Computed values

r2SCAN+rVV10 predicts that a free-standing (001) film of 6 cation layers cut from polar orthorhombic (Pca21) HfO2 (polar axis c, 1×2 cell, with 2 × (OH⁻ added on the positive face and H⁺ added on the negative face), doped with 1 Si for Hf per 52 Å² cell, dopants in the outermost cation layer at the polarization's positive face) (remark: not checked against measurements) has a mean effective coordination number of Si of 4.5, a mean bond length of Si of 1.725 Å, a mean Bader charge of Si of 3.19 e and a mean change in the bond vectors far from the dopants of 0.01 Å.